{"compound": "yttrium gold oxide YAuO₃", "space_group": "P2₁/m", "method": "r2SCAN", "elastic constant (C44) [GPa]": 79.9, "elastic constant (C55) [GPa]": 46.9, "elastic constant (C66) [GPa]": 52.3, "elastic constant (C15) [GPa]": 33.6, "elastic constant (C25) [GPa]": 11.3, "elastic constant (C35) [GPa]": 76.7}